DFT results

compound & space group & method & bulk modulus [GPa] \\
\hline
monoclinic CaMgSr3 & C2/m & r²SCAN & 15 \\